Calculated properties

We ran r2SCAN+D3(BJ)-ATM on CuAlGaO4 [Imma] (remark: doubtful: the cell and its end members may not have kept one structure) and found that its energy of mixing from CuAl2O4 and CuGa2O4 in the Fd-3m structure is -12.47 meV/atom.